the reaction Co(tmeda)* → Co* + tmeda* on Si-terminated CoSi2(111) precovered with 16.1 Si per nm² (1.12 nm² cell, tmeda: tetramethylethylenediamine) was studied in RPBE//rev-vdW-DF2 (remark: the top lies below the separated reactants or products), where its activation barrier from the adsorbed reactant equals 0.47 eV, its reverse activation barrier from the separately adsorbed products equals -0.41 eV and its energy of the transition state less that on the clean surface, both relative to the gas equals 0.73 eV.

Within r2SCAN+rVV10//rev-vdW-DF2, the reaction CHCHCHCHCHC* → CHCHCCHCHC* + H* on Co(0001) (remark: the same calculation in rev-vdW-DF2 missed its lab check; its magnetic state may differ from rev-vdW-DF2's) is found to have an activation barrier from the adsorbed reactant of 0.75 eV.

the reaction CHOH* → CH* + OH* on Ni/Si-terminated NiSi(010) (axes b < a < c) was studied in r2SCAN+rVV10//rev-vdW-DF2 (remark: the same calculation in rev-vdW-DF2 missed its lab check), where its activation barrier from the adsorbed reactant equals 0.31 eV.

Within rev-vdW-DF2, SiBrCl(a) → SiBr(a) + Cl(a) on the Si-terminated (110) face of Mo₃Si (remark: this method missed its lab check) is found to have an activation barrier from the adsorbed reactant of 0.45 eV.

Within optB88-vdW//rev-vdW-DF2, the dissociation of adsorbed CH₂C(O)CHC(C)O into adsorbed CHC(O)CHC(C)O and H on Rh(211) (remark: the same calculation in rev-vdW-DF2 missed its lab check) is found to have an activation barrier from the adsorbed reactant of 0.99 eV.

the reaction Ru(Me-amd)2* → Ru(CH3NC(CH3)NCH2)(Me-amd)* + H* on Ru(10-11) (Me-amd: N,N'-dimethylacetamidinate) was studied in rev-vdW-DF2 (remark: this method missed its lab check), where its activation barrier from the adsorbed reactant equals 0.68 eV.

Within r2SCAN+rVV10//rev-vdW-DF2, Al(CH₃CH(CH₂)CH₃)(Cp)* → Al(Cp)* + CH₃CH(CH₂)CH₃* on Al/Co-terminated CoAl(110) (remark: the same calculation in rev-vdW-DF2 missed its lab check; the program warned about an electronic state; a much lower path may exist; the slab's lower magnetic state isn't used) is found to have an activation barrier from the adsorbed reactant of 1.76 eV.

Within optB88-vdW//rev-vdW-DF2, the reaction AlO* → Al* + O* on Al-terminated RuAl(100) (remark: the same calculation in rev-vdW-DF2 missed its lab check) is found to have an activation barrier from the adsorbed reactant of 1.17 eV.